formula	symmetry	system	method	remark	result	experiment
YCl3	C2/m	-	r²SCAN+D3(BJ)	-	mean spacing of the layers 5.913 Å	-
Ba2ZrTaO6	Fm-3m	-	r2SCAN	doubtful: the cell and its end members may not have kept one structure	energy of mixing from BaZrO3 and BaTaO3 in the Pm-3m structure -4.430 meV/atom	-
TaNbN2	P-6	neutral Ta vacancy (3-fold site), 36-atom cell	PBEsol	-	density of states within about 0.4 eV of the Fermi level 0.217 states/eV per atom	-
sodium hydrogen difluoride (NaHF2)	R-3m	Ca_Na, 1 in every 8 substituted	PBE	-	substitution energy 0.50 eV	-
VMoN2	P-3m1	(10-10) surface, d_slab = 9.7 Å	PBE	-	surface energy 2.00 J/m²	-
MgCdSe2	P3m1	-	LAK	-	calculated band gap 2.11 eV	-
PbSi2C3	Imm2	(100) surface, d_slab = 6.5 Å	PBE	-	surface energy 1.99 J/m²	-
ordered ZnS0.25Se0.5Te0.25	P3m1	(11-20) surface, d_slab = 10.0 Å	r²SCAN+rVV10	-	electron affinity 3.46 eV	-
hexagonal zinc telluride	P6_3mc	(10-10) surface, d_slab = 3.8 Å	RPBE+D3	-	ionization potential 5.31 eV	ZnTe (F-43m): ionisation energy 5.79 eV
magnesium indium sulfide (MgIn2S4)	I4_1/amd	As_S, 1 in every 16 substituted	PBE	-	calculated widest gap near the Fermi level 1.023 eV; calculated gap between filled and empty levels 0.000 eV	-
Si2GeN4	P2_1/m	(010) surface, d_slab = 7.5 Å	PBE	-	mean distance to the nearest neighbour 1.723 Å; distance between the film's outermost nuclei 6.576 Å; shortest distance between two atoms 1.620 Å	-
Ni3Sn2Bi2	C2/m	(001) surface, 15.6 Å film	LDA	-	work function 4.43 eV	-
MnFeTe2	P-3m1	(10-10) surface, d_slab = 14.1 Å	PBEsol	-	mean distance to the nearest neighbour 2.579 Å; distance between the film's outermost nuclei 13.05 Å; shortest distance between two atoms 2.478 Å	-
CdGeFe4O8	F-43m	-	PBE	doubtful	density of states within about 0.4 eV of the Fermi level 0.398 states/eV per atom; spin polarisation near the Fermi level -93.05 %	-
α-tin	Fd-3m	(311) surface, 12.0 Å slab, dangling bonds saturated with H	r²SCAN+SOC	doubtful: it includes the strain energy of another functional's geometry	surface energy relative to the bulk and H2 molecules 0.608 J/m²	-
Y2Sc2InN5	C2/m	(100) surface, d_slab = 19.2 Å	PET-OMat-S (machine-learned potential)	-	surface energy 2.42 J/m²	-